Crystal & Case & Theory & Remark & Result \\
\hline
OH-terminated amorphous Al$_{2}$O$_{3}$ (7.2 OH nm⁻²) & reaction O-[C5H10F3Si]* + MoO2Cl2 → O-MoO2Cl* + [C5H10F3Si]Cl at a full inhibitor layer of (dimethylamino)dimethyl(3,3,3-trifluoropropyl)silane (bound by SiMe2(C2H4CF3)(NMe2) + H* → SiC5H10F3* + C2H7N; 1.8 per nm²), less one molecule per cell,, 1.11 nm² periodic slab, gas held at 10 Pa & transition-state theory on HSE06-D3(BJ)//r2SCAN+rVV10 & not checked against measurements; one patch of a glass that a learned potential made; the slab has a lower form; with estimated vibrations & log10 of the rate constant from the adsorbed state in s⁻¹ at 400 °C 0.6 \\
clean W(110) & reaction C8H20NSi* → CH2* + C7H18NSi* at a full inhibitor layer of butyl(dimethylamino)dimethylsilane (bound by SiMe2(nBu)(NMe2) → SiC8H20N* + ½ H2; 2.0 per nm²), lateral cell area: 1.48 nm² & transition-state theory on optB88-vdW//r2SCAN+rVV10 & r2SCAN+rVV10 missed its lab check on layers' densities and losses; the products may lie far above their lowest places; with estimated vibrations & base-10 logarithm of the reverse rate coefficient in s⁻¹ at 250 °C 3.8 \\
clean (100) surface of TiN & reaction [C6H5N]H* + ZnEt2 → [C6H5N]ZnEt* + C2H6 (ZnEt2 = diethylzinc) at a full inhibitor layer of aniline (bound by aniline → C6H6N* + ½ H2; 4.5 per nm²), less one molecule per cell,, lateral cell area: 1.78 nm² & r2SCAN+rVV10 & not checked against measurements; its electronic state is in doubt & ΔE‡ (from the adsorbed state) 1.70 eV; reaction energy with the products still adsorbed, referenced to the separated reactants -1.70 eV \\
Mo(110) with a (2×1) array of threefold-coordinated O adatoms at a coverage of 0.5 ML & MoF6 adsorbed, lateral cell area: 1.12 nm² & transition-state theory on rev-vdW-DF2//r2SCAN+rVV10 & not checked against measurements; includes a rearrangement of the surface & E$_{a}$(molecular desorption, 250 °C) in the Arrhenius rate law 1.42 eV; log10 of the molecular desorption rate constant in s⁻¹ at 150 °C -0.8; log10 of the molecular desorption rate constant in s⁻¹ at 250 °C 2.4; log10 of the molecular desorption rate constant in s⁻¹ at 350 °C 4.6; log10 of the molecular desorption rate constant in s⁻¹ at 450 °C 6.2 \\
methyl-terminated amorphous SiO$_{2}$ with residual OH (2.8 Si-CH$_{3}$ and 1.4 OH per nm²), a model of SiOCH & reaction O-H* + TiI4 → O-TiI3* + HI at a full inhibitor layer of (dimethylamino)trimethylsilane (bound by SiMe3(NMe2) + H* → SiC3H9* + C2H7N; 0.7 per nm²), 1.45 nm² periodic slab, gas held at 10 Pa & transition-state theory on ωB97M-V//r2SCAN+rVV10 & not checked against measurements; one patch of a glass that a learned potential made; the slab may have a lower form; with estimated vibrations & log10(r$_{net}$ / s⁻¹) per site at 250 °C, competing reactions neglected -4.3; log10(r$_{net}$ / s⁻¹) per site at 400 °C, competing reactions neglected -3.4; log10(r$_{net}$ / s⁻¹) per site at 550 °C, competing reactions neglected -2.8 \\
W native oxide, modeled as a-WO$_{3}$ with 4.1 OH/nm² & reaction MoCl5 → MoCl4* + Cl* at a full inhibitor layer of trimethoxy(propyl)silane (bound by Si(nPr)(OMe)3 + H* → SiC5H13O2* + CH4O; 2.0 per nm²), less one molecule per cell,, 1.46 nm² periodic slab, gas held at 10 Pa & transition-state theory on rev-vdW-DF2//r2SCAN+rVV10 & not checked against measurements; a higher saddle may lie on the way; in the adsorbed product the ligand only bridges to the surface; no saddle was found; one patch of a glass that a learned potential made; the product can fall back, so it assumes a further step that takes 1 s; the products lie above the transition state; with estimated vibrations & log10(r$_{net}$ / s⁻¹) per site at 250 °C, competing reactions neglected -8.2; log10(r$_{net}$ / s⁻¹) per site at 400 °C, competing reactions neglected -9.4; log10(r$_{net}$ / s⁻¹) per site at 550 °C, competing reactions neglected -10.1 \\
amorphous HfO$_{2}$ with a surface F density of 6.7 nm⁻² & reaction [C4H9S]* + Ru(tmm)(CO)3 → [C4H9S]Ru(tmm)(CO)2* + CO (Ru(tmm)(CO)3 = tricarbonyl(trimethylenemethane)ruthenium) at a full inhibitor layer of butanethiol (bound by BuSH + F* → C4H9S* + HF; 4.2 per nm²), lateral cell area: 1.19 nm² & ωB97M-V//r2SCAN+rVV10 & not checked against measurements; one patch of a glass that a learned potential made; the slab has a lower form & reaction energy with the products still adsorbed, referenced to the separated reactants 0.90 eV; net reaction energy with reactants and products at infinite separation 1.09 eV \\
clean Cu(100) & reaction RuO4 → RuO3* + O*, 1.01 nm² periodic slab, gas held at 10 Pa & transition-state theory on optB88-vdW//r2SCAN+rVV10 & r2SCAN+rVV10 missed its lab check on sticking probabilities; a higher saddle may lie on the way; the path was followed in a higher electronic state & Arrhenius activation energy referenced to the adsorbed state at 250 °C 0.30 eV; log10 of the rate constant from the adsorbed state in s⁻¹ at 250 °C 9.1; base-10 logarithm of the reverse rate coefficient in s⁻¹ at 250 °C 4.5; log10 of the reaction probability at 250 °C 0.0 \\
Ru(0001), with a quarter layer of O in hcp hollows (2×2) & reaction Hf(OtBu)4 → Hf(OtBu)3* + OtBu* (Hf(OtBu)4 = tetrakis(tert-butoxo)hafnium), 1.76 nm² cell, gas at 10 Pa & transition-state theory on rev-vdW-DF2//r2SCAN+rVV10 & this method missed its lab check on sticking probabilities; the saddle covers only part of the step; the saddle may be that of another motion & base-10 logarithm of the reverse rate coefficient in s⁻¹ at 250 °C 1.1 \\
amorphous Si3N4 with 4.3 NH2 and 4.3 NH per nm², carrying the product of RuCpEt(CO)2 → RuC9H10O2* (with new covalent bonds) & reaction Ru(C5H5)Et(CO)2* + H2 → RuH(C5H5)(CO)2* + C2H6, 1.16 nm² periodic slab, gas held at 10 Pa & transition-state theory on HSE06-D3(BJ)//r2SCAN+rVV10 & not checked against measurements; a higher saddle may lie on the way; an approximate top, which may be no true saddle; its edge-sharing tetrahedra may be unusually reactive; one patch of a glass that a learned potential made; the adsorbed and transition states count from slightly different forms of the surface; the reference surface relaxed to a lower form; the slab has a lower form; with estimated vibrations & log10(r$_{net}$ / s⁻¹) per site at 150 °C, competing reactions neglected -19.3; log10(r$_{net}$ / s⁻¹) per site at 250 °C, competing reactions neglected -15.1; log10(r$_{net}$ / s⁻¹) per site at 350 °C, competing reactions neglected -12.3; log10(r$_{net}$ / s⁻¹) per site at 450 °C, competing reactions neglected -10.3 \\
Si0.5Ge0.5(100), with OH on each dimer's Si and H on its Ge, on alternate sides of the row & reaction O-H* + MoF6 → O-MoF5* + HF, 1.22 nm² cell & HSE06-D3(BJ)//r2SCAN+rVV10 & not checked against measurements; its electronic state is in doubt; one random arrangement of the alloy & reaction energy with the products still adsorbed, referenced to the separated reactants -1.22 eV; E$_{des}$ of the gaseous product 0.22 eV \\
Mo native oxide, modeled as a-MoO$_{3}$ with 4.1 OH/nm² & MoCl5 adsorbed on a full inhibitor layer of butylphosphonic acid (bound by BuPO3H2 + OH* → PC4H10O3* + H2O; 3.4 per nm²), lateral cell area: 1.46 nm² & r2SCAN+rVV10 & not checked against measurements; includes a rearrangement of the surface; one patch of a glass that a learned potential made & molecular adsorption energy, E(surface + molecule) − E(surface) − E(molecule) -1.18 eV \\
hydroxylated hexagonal La$_{2}$O$_{3}$(0001) (10.0 OH/nm²) & reaction MoCl5 → MoCl4* + Cl* at a full inhibitor layer of aniline (bound by aniline + OH* → C6H6N* + H2O; 3.3 per nm²), 1.20 nm² periodic slab, gas held at 10 Pa & transition-state theory on r2SCAN+rVV10 & not checked against measurements; a higher saddle may lie on the way; an unconfirmed saddle; other bonds change too; the adsorbed precursor is ionized, so this holds only at about one per cell; the inhibitors move aside, over an unknown barrier; the slab has a lower form; the surface has many forms, and lower ones may exist; with estimated vibrations & log10 of the prefactor of the reaction from the adsorbed state in s⁻¹ at 400 °C 11.2; log10 of the rate constant from the adsorbed state in s⁻¹ at 400 °C 6.5 \\
a-TiO$_{2}$ (4.1 OH/nm²) bearing O-MoOCl$_{3}$* from O-H* + MoOCl$_{4}$ → O-MoOCl$_{3}$* + HCl & reaction MoOCl3* + H2 → MoHCl3(OH)*, 1.46 nm² periodic slab, gas held at 10 Pa & transition-state theory on optB88-vdW//r2SCAN+rVV10 & not checked against measurements; one patch of a glass that a learned potential made; with estimated vibrations & log10 of the rate constant from the adsorbed state in s⁻¹ at 250 °C -5.5 \\
disordered RuO$_{2}$ on Ru(0001) with an OH density of 3.8 nm⁻² (ruthenium native-oxide model) & reaction Ru(chd)(CO)3 → Ru(chd)(CO)2* + CO (Ru(chd)(CO)3 = tricarbonyl(1,3-cyclohexadiene)ruthenium), 1.57 nm² periodic slab, gas held at 10 Pa & transition-state theory on rev-vdW-DF2//r2SCAN+rVV10 & this method missed its lab check on sticking probabilities; a lower, reacted state exists; a structure isn't fully relaxed; its electronic state is in doubt; one patch of a glass that a learned potential made; other bonds change too; with estimated vibrations & log10(r$_{net}$ / s⁻¹) per site at 150 °C, competing reactions neglected -3.8; log10(r$_{net}$ / s⁻¹) per site at 250 °C, competing reactions neglected -3.4; log10(r$_{net}$ / s⁻¹) per site at 350 °C, competing reactions neglected -3.2; log10(r$_{net}$ / s⁻¹) per site at 450 °C, competing reactions neglected -3.0 \\